Computed values

| compound | space group | case | functional | remark | result |
|---|---|---|---|---|---|
| TaC | Fm-3m | P at a vacancy trap on the C sublattice, P adjacent to 6 Ta, relative to the defect-free crystal and gas-phase P2, pure C as reservoir for the removed C | RPBE on rescaled r²SCAN geometries | not checked against measurements | energy of solution ΔE_sol (ZPE not included) 1.49 eV; solution energy with zero-point vibrational energy (ZPVE) evaluated at the r2SCAN level 1.55 eV |
| CoSi2 | Fm-3m | palladium substitutional on silicon, element-rich limits at μ_i = μ_i(pure element) or where a vacancy formation energy reaches zero, other compounds neglected | RPBE on r²SCAN geometries | not checked against measurements | dissolution energy of Pd from bulk Pd (Co-rich) 0.54 eV; dissolution energy of Pd from bulk Pd (Si-rich) 1.16 eV |
| Ta | P42/mnm | palladium at an interstitial site | RPBE on r²SCAN geometries | not checked against measurements | solution energy of Pd relative to bulk Pd 2.44 eV |
| glassy MgAl2O4 | - | one Ne atom, energetically preferred site in one glass model, centered 2.49 Å from the nearest atom of the unperturbed network, closest approach Ne–Mg at 2.50 Å | rev-vdW-DF2 on r²SCAN+rVV10 geometries | not checked against measurements; a learned potential made the glass | incorporation energy relative to the isolated gas species (negative if bound) 0.19 eV |
| glassy Y2Si2O7 | - | one Kr atom, energetically preferred site in one glass model, centered 2.5 Å from the nearest atom of the unperturbed network, closest approach Kr–O at 2.76 Å | PBE0-D3(BJ) on r²SCAN+rVV10 geometries | not checked against measurements; a learned potential made the glass | incorporation energy relative to the isolated gas species (negative if bound) 0.73 eV |
| Ag | Fm-3m | substitutional rhodium | optB86b-vdW on r²SCAN geometries | not checked against measurements | solution energy of Rh relative to bulk Rh 0.57 eV |
| NbB2 | P6/mmm | aluminum at an interstitial site | DFT-r2SCAN | not checked against measurements; the ideal crystal is unstable in this method; it pushes an atom of B off its site | solution energy of Al relative to bulk Al 7.97 eV |
| RuAl | Pm-3m | Ca on Al's site | PBEsol on r²SCAN geometries | not checked against measurements | heat of solution of calcium (references: bulk Ca and bulk Al) 3.51 eV |
| Ti3SiC2 | P63/mmc | rhenium at an interstitial site | RPBE on r²SCAN geometries | not checked against measurements | solution energy of Re relative to bulk Re 1.72 eV |
| TiSi2 | Cmcm | vanadium substitutional on silicon, most stable of the symmetry-inequivalent sites, chemical-potential limits from the pure elements or the onset of spontaneous vacancies, other compounds neglected | DFT-r2SCAN | not checked against measurements | dissolution energy of V from bulk V (Ti-rich) -0.24 eV; dissolution energy of V from bulk V (Si-rich) 0.47 eV |
| PtAl2 | Fm-3m | Hf on Al's site, rich limits set by the pure elements or spontaneous vacancies, ignoring other compounds | PBEsol on r²SCAN geometries | not checked against measurements | dissolution energy of Hf from bulk Hf (Pt-rich) -0.87 eV; dissolution energy of Hf from bulk Hf (Al-rich) 0.43 eV |
| MoN | Pnma | Pd on N's site | PBEsol on r²SCAN geometries | not checked against measurements; the perfect host can distort, which makes this less sure | dissolution energy of Pd with bulk Pd and N2 as reference states 5.90 eV |
| interstitially incorporated Ge in amorphous ZrO2 | - | q = 0, average of the lowest-energy sites of the cells | DFT-r2SCAN | not checked against measurements; a learned potential made the glass; charge or spin leaves the guest in some cells | solution energy relative to bulk Ge 2.44 eV; formation energy with μ_Ge set to the energy of an isolated Ge atom -1.44 eV |
| TaN | P-62m | cobalt substitutional on nitrogen, element-rich limits at μ_i = μ_i(pure element) or where a vacancy formation energy reaches zero, other compounds neglected | optB86b-vdW on r²SCAN geometries | not checked against measurements; may not be converged with the cell's size | dissolution energy of Co from bulk Co (Ta-rich) 3.61 eV; dissolution energy of Co from bulk Co (N-rich) 6.29 eV |
| TaSi2 | P6222 | beryllium at an interstitial site | PBEsol on r²SCAN geometries | not checked against measurements | solution energy of Be relative to bulk Be 1.78 eV |
| MoSi2 | I4/mmm | Cl trapped at a vacancy of Si, Cl next to 5 Mo and 9 Si, including the vacancy's formation, Cl taken from Cl2 gas, removed Si referred to the pure element | RPBE on rescaled r²SCAN geometries | not checked against measurements; vacancy energies converge slowly with the cell's size in this crystal | energy of solution ΔE_sol (ZPE not included) 3.78 eV; solution energy with zero-point vibrational energy (ZPVE) evaluated at the r2SCAN level 3.81 eV |
| RhSi | Pnma | cobalt substitutional on silicon | PBEsol on r²SCAN geometries | not checked against measurements | heat of solution of cobalt (references: bulk Co and bulk Si) 3.23 eV |
| Mo3Si | Pm-3n | zinc at an interstitial site | optB86b-vdW on r²SCAN geometries | not checked against measurements | solution energy of Zn relative to bulk Zn 5.80 eV |
| interstitially incorporated W in amorphous HfAl2O5 | - | charge state +3, E_F at midgap, averaged over the lowest-energy site of each cell | DD-PBE0 on r²SCAN geometries | not checked against measurements; a learned potential made the glass | formation energy with μ_W set to the energy of an isolated W atom -5.72 eV |
| Ni2Si | Pnma | argon at an interstitial site, most stable site, Ar takes a site of Si and pushes that atom out, Ar next to 9 Ni and 1 Si, host Si/Ni displaced off the lattice sites, Ar taken from Ar gas | DFT-r2SCAN | not checked against measurements; the whole cell distorts with the interstitial, so it may depend much on the cell's size; the small cell strains the interstitial, raising its energy | energy of solution ΔE_sol (ZPE not included) 11.15 eV; solution energy E_sol including zero-point energy 11.19 eV |
| glassy InGaZnO4 | - | one Ne atom, energetically preferred site in one glass model, centered 2.53 Å from the nearest atom of the unperturbed network, closest approach Ne–O at 2.62 Å | r²SCAN on r²SCAN+rVV10 geometries | not checked against measurements; a learned potential made the glass | incorporation energy relative to the isolated gas species (negative if bound) 0.17 eV |
| HfC | Fm-3m | iridium substitutional on hafnium | DFT-r2SCAN | not checked against measurements | heat of solution of iridium (references: bulk Ir and bulk Hf) 4.66 eV |
| NbC | Fm-3m | platinum substitutional on niobium | PBEsol on r²SCAN geometries | not checked against measurements; the ideal crystal is unstable in this method | heat of solution of platinum (references: bulk Pt and bulk Nb) 5.02 eV |
| interstitial Ni in a bond-switching model of normal-density amorphous SiO2 | - | q = 0, average of the lowest-energy sites of the cells | DFT-r2SCAN | not checked against measurements; the glass is a bond-switching model | solution energy relative to bulk Ni 2.87 eV; formation energy with μ_Ni set to the energy of an isolated Ni atom -1.72 eV |
| Ta4N5 | I4/m | beryllium substitutional on nitrogen, lowest-energy inequivalent site | RPBE on r²SCAN geometries | not checked against measurements | dissolution energy of Be with bulk Be and N2 as reference states 2.73 eV |
| RhAl | Pm-3m | interstitial Br, most stable site, Br next to 2 Al and 4 Rh, Br taken from Br2 gas | DFT-r2SCAN | not checked against measurements; the small cell strains the interstitial, raising its energy | energy of solution ΔE_sol (ZPE not included) 9.47 eV; solution energy E_sol including zero-point energy 9.51 eV |
| MoP | P-6m2 | sodium substitutional on molybdenum | DFT-r2SCAN | not checked against measurements | heat of solution of sodium (references: bulk Na and bulk Mo) 2.46 eV |
| an extra In atom in amorphous LaAlO3 | - | charge +2, Fermi level at mid-gap, mean over cells' lowest sites | PBEsol on r²SCAN geometries | not checked against measurements; a learned potential made the glass | solution energy relative to bulk In 1.51 eV; formation energy with μ_In set to the energy of an isolated In atom -1.21 eV |
| Ti2N | P42/mnm | iridium substitutional on nitrogen, element-rich limits at μ_i = μ_i(pure element) or where a vacancy formation energy reaches zero, other compounds neglected | DFT-r2SCAN | not checked against measurements | dissolution energy of Ir from bulk Ir (Ti-rich) 2.37 eV; dissolution energy of Ir from bulk Ir (N-rich) 6.77 eV |
| Ti2CN | I41/amd | platinum substitutional on nitrogen, atomically ordered alloy | DFT-r2SCAN | not checked against measurements | dissolution energy of Pt with bulk Pt and N2 as reference states 6.74 eV |
| Ni3Si | Pm-3m | Zn on Ni's site | PBEsol on r²SCAN geometries | not checked against measurements | heat of solution of zinc (references: bulk Zn and bulk Ni) 0.38 eV |
| interstitially incorporated Rh in amorphous AlN | - | charge state +1, E_F at midgap, averaged over the lowest-energy site of each cell | PBEsol on r²SCAN geometries | not checked against measurements; a learned potential made the glass; the glass settled further in some cells | solution energy relative to bulk Rh 1.85 eV; formation energy with μ_Rh set to the energy of an isolated Rh atom -4.82 eV |